{"formula": "the reaction BH3* → BH2* + H* on Rh(111) precovered with 2.5 Me-amd per nm²", "case": "1.57 nm² cell, Me-amd: N,N'-dimethylacetamidinate", "xc": "r²SCAN+rVV10//rev-vdW-DF2", "remark": "the same calculation in rev-vdW-DF2 missed its lab check on clean surfaces' barriers; the slab's lower magnetic state isn't used; the clean surface's cell may differ in width", "TS energy shift, covered minus clean surface, gas-referenced [eV]": 0.07}
{"formula": "reaction Ru(CH2CHCHCH2)(PhEt)* + O* → Ru(cyclo[C(CHCH3)CHCHCHCHCH])(CH2CHCHCH2)* + OH* on Ru(0001) precovered with 7.5 O per nm²", "case": "1.59 nm² cell, PhEt: ethylbenzene", "xc": "optB88-vdW//rev-vdW-DF2", "remark": "the same calculation in rev-vdW-DF2 missed its lab check on clean surfaces' barriers; the barrier may be far too high, as the path may not begin at the reactant's lowest pose; the barrier may be too low, as DFT didn't follow the whole path; the clean surface's cell may differ in width", "TS energy shift, covered minus clean surface, gas-referenced [eV]": 1.28}